r2SCAN run on Ge3 Mg1 Zn2 (space group Cmmm) finished: density of states within about 0.2 eV of the Fermi level = 0.347 states/eV per atom
r²SCAN+rVV10+SOC run on Ge1 Pb2 Sn1 (space group Pmm2), at a pressure of 1.5 GPa finished: density of states within about 0.2 eV of the Fermi level = 0.153 states/eV per atom
r2SCAN run on NbMo7 (space group Im-3m) finished: density of states within about 0.2 eV of the Fermi level = 0.572 states/eV per atom
WC run on Bi2 N1 (space group I4_1/amd) finished: density of states within about 0.2 eV of the Fermi level = 0.373 states/eV per atom
HISS run on Ba1 Li1 Sr1 (space group I4mm) finished: density of states within about 0.2 eV of the Fermi level = 1.059 states/eV per atom
PBEsol run on Ge2 Hf6 Ni1 (space group P-62m) finished: density of states within about 0.2 eV of the Fermi level = 0.891 states/eV per atom
BLYP run on Ag1 C2 Sb1 Ti4 (space group P-6m2) finished: density of states within about 0.2 eV of the Fermi level = 0.652 states/eV per atom
PBEsol run on Au2 Ti1 (space group I4/mmm), uniaxial strain ε = +0.8% along [100] finished: density of states within about 0.2 eV of the Fermi level = 0.615 states/eV per atom, mean Fermi velocity = 2.025 10⁵ m/s, spin polarisation near the Fermi level = 29.08 %, largest spin moment on one atom = 0.235 μB, energy relative to the unstrained cell = -0.095 meV/atom, uniaxial stress, positive in tension = -0.180 GPa
HSE06 run on Al1 La1 Y1 Zn1 (space group F-43m) finished: density of states within about 0.2 eV of the Fermi level = 0.515 states/eV per atom, mean Fermi velocity = 4.390 10⁵ m/s, shear modulus (Hill average) = 39.09 GPa, Young's modulus (Hill average) = 95.31 GPa, elastic constant C11 = 87.77 GPa, elastic constant C12 = 40.96 GPa
optB88-vdW run on TiSe2 (space group P63mc), -1.6% biaxial strain in the (0001) plane finished: density of states within about 0.2 eV of the Fermi level = 0.327 states/eV per atom, energy relative to the unstrained cell = 5.112 meV/atom, mean in-plane stress, positive in tension = -2.103 GPa
OFR2 run on HfPd4Au (space group F-43m) finished: density of states within about 0.2 eV of the Fermi level = 0.407 states/eV per atom
r²SCAN+D3(BJ) run on Se4 Sn3 Te2 (space group P3m1), at a pressure of 3 GPa finished: density of states within about 0.2 eV of the Fermi level = 0.161 states/eV per atom